Q: What does ωB97M-V//ωB97X-D3(BJ) give for the gas-phase dissociation Hf(CH2tBu)Cl3⁺ (rearranged) → HfCl3⁺ + CH2tBu (remark: not checked against measurements)?
A: The fragmentation energy at 0 K is 2.28 eV.

Q: What does ωB97M-V//ωB97X-D3(BJ) give for the gas-phase dissociation CH3CO⁻ → CMe + O⁻ (parent molecule: acetyl radical) (remark: not checked against measurements)?
A: The fragmentation energy at 0 K is 6.71 eV.

Task: estimate the ωB97M-V//ωB97X-D3(BJ) result for the gas-phase dissociation InMe(acac)⁻ → InMe⁻ + acac (acac: acetylacetonato) (remark: not checked against measurements).
Answer: fragmentation energy at 0 K 3.83 eV

Task: estimate the ωB97M-V//ωB97X-D3(BJ) result for the gas-phase dissociation BCl2(NEt2)⁺ → BCl2 + NEt2⁺ (rearranged) (remark: not checked against measurements).
Answer: fragmentation energy at 0 K 1.62 eV

Task: estimate the ωB97M-V//ωB97X-D3(BJ) result for the gas-phase dissociation AlH3(thf)⁻ (in loosely held pieces) → AlH3⁻ + THF (thf: tetrahydrofuran) (remark: not checked against measurements; the ion is at best metastable; a dipole-bound anion wouldn't show in this basis).
Answer: fragmentation energy at 0 K 0.27 eV

Q: What does ωB97M-V//ωB97X-D3(BJ) give for the gas-phase dissociation Si(NMe2)3(OH)⁺ → Si(NMe2)2(OH)⁺ + NMe2 (remark: not checked against measurements)?
A: The fragmentation energy at 0 K is 2.31 eV.

Task: estimate the ωB97M-V//ωB97X-D3(BJ) result for the gas-phase dissociation GeCl2(OH)⁻ → GeCl2 + OH⁻ (remark: not checked against measurements).
Answer: fragmentation energy at 0 K 4.00 eV

Q: What does ωB97M-V//ωB97X-D3(BJ) give for the gas-phase dissociation Te(NMe2)(OH)⁺ → Te(NMe2)⁺ + OH (remark: not checked against measurements; spin-contaminated)?
A: The fragmentation energy at 0 K is 2.68 eV.